First-principles data

- electron-induced dipolar dissociation of gaseous IrOCl2 into O⁻ and IrCl2⁺: CCSD(T)//ωB97X-D3(BJ) (remark: not checked against measurements; some of this molecule's thresholds have a large triples correction) thermochemical threshold energy at 0 K 12.88 eV
- α-cristobalite SiO2(101) surface with 4.9 single silanol groups per nm², O atom (in C5H13OSi; bonded to C and Si; accepting 2 H bonds from O) of the adsorbed product of the step O-SiMe2(NMe2)* + iPrOH → O-SiMe2(OiPr)* + HNMe2 (earlier: SiMe2(NMe2)2 binds at O-H and loses NMe2 as HNMe2), adsorbed at a surface density of 0.61 × 10¹⁴ per cm²: PBEsol ΔSCF on r2SCAN+rVV10 geometries (remark: not checked against measurements; the product may have lower forms) core-level O 1s binding-energy shift (relative to O bonded to H and C in gaseous iPrOH) -0.37 eV
- a-HfO2 with an OH site density of 6.7 sites/nm², inhibitor layer of trimethoxy(phenyl)silane (bound by SiPh(OMe)3 + H* → SiC8H11O2* + CH4O), lateral cell area 1.19 nm², 0.8 molecules per square nanometre: r2SCAN+rVV10 (remark: one patch of a glass that a learned potential made; sensitive to the site) fraction of the surface covered by the molecules' van der Waals spheres 0.41, diameter of the widest opening 6.7 Å, mean height of the molecules' top atoms above the surface 3.9 Å
- freestanding anatase (I41/amd) TiO2 (112) slab with 6 cation layers, H2O uptake: 4 per 29 Å² per face: HSE06 on r2SCAN+rVV10 geometries (remark: not checked against measurements; these methods wrongly put other TiO2 phases below rutile) energy relative to the bulk rutile (P42/mnm) phase and free H2O at 0 K -299.1 meV per cation, energy of the crystal that it was cut from relative to the bulk rutile (P42/mnm) phase -91.7 meV per cation
- initially clean Ir(111) after adsorption of 11.8 Br atoms per nm², periodic surface cell, 0.76 nm² in area: r2SCAN+rVV10 (remark: a rebuilt layer, which a real surface needn't reach; from a provisional projection) mean ICOHP of the intact back bonds to Ir before the modification (surface Ir bonded to 1 Br of the added atoms) -1.53 eV, mean ICOHP of the intact back bonds to Ir after the modification (surface Ir bonded to 1 Br of the added atoms) -1.51 eV
- N2 adsorbed on the Si-terminated Mo5Si3(110) surface: detailed balance with unit sticking on r2SCAN+rVV10//rev-vdW-DF2 (remark: the same calculation in rev-vdW-DF2 missed its lab check on binding energies) log10 of the desorption rate constant in s⁻¹ (200 °C) 10.7, log10 of the desorption rate constant in s⁻¹ (300 °C) 11.5, log10 of the desorption rate constant in s⁻¹ (400 °C) 12.0
- L12 InMg3, geometry optimized at the r²SCAN level: PBEsol + Boltzmann transport with a constant mean free path (remark: not checked against measurements) transverse orbital magnetoresistance Δρ/ρ (averaged over three axes, with field times mean free path at 100 T nm) 2.4 %, transverse orbital magnetoresistance Δρ/ρ (averaged over three axes, with field times mean free path at 1000 T nm) 49 %, longitudinal orbital magnetoresistance Δρ/ρ (averaged over three axes, with field times mean free path at 100 T nm) 1.7 %, longitudinal orbital magnetoresistance Δρ/ρ (averaged over three axes, with field times mean free path at 1000 T nm) 29 %
- Ni5Al3 in Cmmm, Al vacancy, site of multiplicity 4 and symmetry m2m, with the a axis shorter than b: RPBE + dilute-defect thermodynamics with r2SCAN vibrations (remark: the same calculation in r2SCAN missed its lab check on diffusion in compounds) log10 of the equilibrium concentration per lattice site at 400 °C (stoichiometric crystal) -13.1, log10 of the equilibrium concentration per lattice site at 400 °C (0.2 at.% excess Al) -13.8, log10 of the equilibrium concentration per lattice site at 400 °C (0.2 at.% excess Ni) -12.4
- a-Al2O3 with an OH site density of 7.2 sites/nm², tricarbonyl(trimethylenemethane)ruthenium adsorbed on a full inhibitor layer of bis(dimethylamino)dimethylsilane (bound by SiMe2(NMe2)2 + H* → SiC4H12N* + C2H7N; 1.8 per nm²), 1.11 nm² of surface per supercell: transition-state theory on HSE06-D3(BJ)//r2SCAN+rVV10 (remark: not checked against measurements; one patch of a glass that a learned potential made; the slab has a lower form; with estimated vibrations) log10 of the rate constant of molecular desorption in s⁻¹ (150 °C) 12.1
- amorphous 1:1:2 indium-gallium-zinc oxide, O atom (bonded to 2 In, 1 Ga and 1 Zn; 3.53 Å from the defect) at an O vacancy holding one H (charge -1; as H on metal; the missing O was bonded to 2 In and 2 Zn; nearest metals In at 1.7 Å, Zn at 1.9 Å, Zn at 2.0 Å, Zn at 2.6 Å and Zn at 3.3 Å): HSE06 on r2SCAN geometries (remark: such values missed their lab check; a learned potential made the glass; it may ionize in a larger cell; metals trap two of the electrons, and in HSE06 such forms are almost never as stable as charge +1; includes a lasting rearrangement of the glass) quadrupole coupling C_Q of ¹⁷O -3.98 MHz
- ZnInGaO4 (indium gallium zinc oxide) in R3m, rhombohedral, Pt_In defect, ordered model, q = +1: DFT (r2SCAN) on-site force constant of Pt (softest direction) 35.1 eV/Å², on-site force constant of Pt (intermediate direction) 43.2 eV/Å², on-site force constant of Pt (stiffest direction) 43.2 eV/Å²
- bare buckled-dimer Si(100)-p(2×2) surface, band of the umbrella of CH3 bonded to C (mixed with the wag of CH2 bonded to C and N; 5 modes per cell) at the reacting site after the step Hf(NEtMe)4 → Hf(NEtMe)3* + NEtMe*, computational cell 1.2 nm² in area: rev-vdW-DF2 (remark: not checked against measurements; the product may have lower forms) infrared intensity (per cell, field normal to the surface) 10 km/mol
- β-Si3N4(0001) with surface densities of 6.0 nm⁻² for NH2 and 6.0 nm⁻² for NH, band of the antisymmetric C-H stretch of CH3 bonded to C (4 modes per cell) at the reacting site after the step N-H* + Hf(MeCp)2Me(OMe) → N-Hf(MeCp)2(OMe)* + CH4, computational cell 1.5 nm² in area: rev-vdW-DF2 (remark: the product may have lower forms) mean length of the stretching bonds 1.102 Å
- wurtzite-type AlN with gallium substituted on 33.3% of the cation sites, unstressed, disorder represented by a single Al32Ga16N48 quasirandom cell: DFT (r2SCAN) static permittivity perpendicular to c (at fixed strain) 8.35, static permittivity along c (at fixed strain) 9.55
- gas-phase dissociative ionization e⁻ + AlCl(NHtBu) → AlCl + NHtBu⁺ (rearranged) + 2 e⁻: B2GP-PLYP-D3(BJ)//ωB97X-D3(BJ) (remark: not checked against measurements) thermochemical threshold energy at 0 K 7.20 eV
- free pair of neutral rhenium and bismuth atoms, lowest state found, referenced to the free atoms: scalar-relativistic Hartree-Fock (remark: not checked against measurements) interaction energy (0.45 Å apart) 8153.6 eV, interaction energy (0.5 Å apart) 5652.3 eV, interaction energy (0.6 Å apart) 2940.5 eV, interaction energy (0.7 Å apart) 1650.7 eV, interaction energy (0.8 Å apart) 970.0 eV, interaction energy (0.9 Å apart) 592.2 eV
- free pair of neutral nitrogen and titanium atoms, lowest state found, referenced to the free atoms: scalar-relativistic PBE0 (remark: not checked against measurements) interaction energy (0.35 Å apart) 962.5 eV, interaction energy (0.4 Å apart) 697.4 eV, interaction energy (0.45 Å apart) 518.5 eV, interaction energy (0.5 Å apart) 386.6 eV, interaction energy (0.6 Å apart) 210.6 eV, interaction energy (0.7 Å apart) 114.1 eV
- cubic rocksalt (B1) GaN with calcium and titanium substituting 12.5% and 12.5% of the cations, respectively, unstressed, disorder represented by a single Ga36Ca6Ti6N48 quasirandom cell: r2SCAN+rVV10 effective coordination number of Ga 4.3, mean bond length of Ga 2.024 Å, effective coordination number of Ti 4.5, mean bond length of Ti 2.014 Å, effective coordination number of Ca 5.8, mean bond length of Ca 2.403 Å
- 4H-SiC in P63mc, interstitial Ag, in its lowest form at each charge: hybrid DFT (HSE06) (remark: not checked against measurements) relaxation volume (charge +1, Fermi level at the valence band top) 18.4 Å³, relaxation volume (charge +1, Fermi level at the conduction band bottom) 18.8 Å³, slope of the formation energy with tensile biaxial strain in the (001) plane (charge +1, Fermi level at the valence band top) -540 meV/%, slope of the formation energy with tensile strain under uniaxial stress along [100] (charge +1, Fermi level at the valence band top) -213 meV/%
- wurtzite GaN with Li on 2.08% of the cation sites and Ti on 4.17% of the cation sites, stress-free, one quasi-random Ga45Ti2LiN48 cell, single domain: DFT (PBEsol) (remark: not checked against measurements) elastic constant C11 327 GPa, elastic constant C12 127 GPa, elastic constant C13 96 GPa, elastic constant C33 354 GPa, elastic constant C44 86 GPa
- star-C4 adsorbed on Al/Rh-terminated RhAl(110), star-C4: three bare carbon atoms around a fourth: rev-vdW-DF2 net Bader charge on the adsorbate -2.43 e, work function change on adsorption (one adsorbate per 1.01 nm²) 0.10 eV, highest harmonic wavenumber of the adsorbate 1080 cm-1
- gas-phase DEA channel TiCl3(O2CH) + e⁻ → TiCl3 + O2CH⁻: r2SCAN-D4//ωB97X-D3(BJ) (remark: not checked against measurements) thermochemical threshold energy at 0 K 0.82 eV
- O vacancy in the near-interface region of SiO2 on polar-face GaN, 2.5 Å deep in a-SiO2 on Ga-face GaN (0001), interface 1, 2 Si neighbours: DFT (r2SCAN) (remark: one site in one model; a lower state of another sort isn't counted; the defect moves or rebonds away from this site; a charge may be bound only by the small cell; the same calculation in HSE06 missed its lab check) transition level above valence band of GaN (+2/0) 1.08 eV
- gas-phase dissociative electron attachment e⁻ + GaMe2(iPr) → GaMe2⁻ + iPr: CCSD(T)//ωB97X-D3(BJ) (remark: not checked against measurements) thermochemical threshold energy at 0 K 1.87 eV